{"compound": "wurtzite gallium mononitride", "system": "scandium–vacancy defect pair (ScGa–VGa), charge -2, spin 1/2, about C1 symmetry, nucleus: N with 4 Ga at 1.95 to 1.96 Å, 2.97 Å from the atom with the most spin, the higher in isotropic coupling's size of 2 such", "method": "DD-PBE0 on HSE06 geometries", "a_iso(¹⁴N) [MHz]": 4.58, "axial part b of the ¹⁴N hyperfine interaction (A∥ = a_iso + 2b) [MHz]": 2.10, "¹⁴N quadrupole coupling constant e²qQ/h [MHz]": 0.05, "∫(ρ↑ − ρ↓) dV over the atom's Voronoi cell [electrons]": 0.037}
{"compound": "wurtzite AlN", "space_group": "P63mc", "system": "Be on Al's site next to Zr on Al's site, charge +1, spin 1/2, about C1 symmetry, nucleus: N with 4 Al at 1.89 to 1.90 Å, 2.87 Å from the atom with the most spin", "method": "r²SCAN on HSE06 geometries", "remark": "in a test radical the isotropic part was over 25% off the all-electron value", "a_iso(¹⁴N) [MHz]": 4.79, "axial part b of the ¹⁴N hyperfine interaction (A∥ = a_iso + 2b) [MHz]": 2.93}
{"compound": "beta-trisilicon tetranitride", "system": "boron–silicon defect pair (BSi–SiN), charge +1, spin 1/2, on the N site with 3 Si at a mean 1.73 Å, about C1 symmetry, nucleus: N with 1 B at 1.51 Å and 2 Si at 1.74 to 1.75 Å, 2.78 Å from the atom with the most spin", "method": "PBEsol on HSE06 geometries", "a_iso(¹⁴N) [MHz]": 23.4, "axial part b of the ¹⁴N hyperfine interaction (A∥ = a_iso + 2b) [MHz]": 6.05, "¹⁴N quadrupole coupling constant e²qQ/h [MHz]": -1.71, "∫(ρ↑ − ρ↓) dV over the atom's Voronoi cell [electrons]": 0.123}
{"compound": "zinc-blende boron nitride", "system": "substitutional cobalt on the boron site (CoB), charge +1, spin 1/2, about Cs symmetry, nucleus: N with 3 B at 1.52 to 1.57 Å and 1 Co at 1.74 Å, 1.74 Å from the atom with the most spin", "method": "PBEsol on HSE06 geometries", "a_iso(¹⁴N) [MHz]": 5.49, "axial part b of the ¹⁴N hyperfine interaction (A∥ = a_iso + 2b) [MHz]": 7.15, "¹⁴N quadrupole coupling constant e²qQ/h [MHz]": -0.68, "∫(ρ↑ − ρ↓) dV over the atom's Voronoi cell [electrons]": 0.110}